{"formula": "popovite (Cu5O2(AsO4)2)", "xc": "r2SCAN, from the elastic constants", "longitudinal elastic wave velocity of the polycrystalline aggregate [km/s]": 5.33, "polycrystalline shear wave velocity v_s [km/s]": 2.86, "Debye temperature θ_D calculated from elastic constants [K]": 403}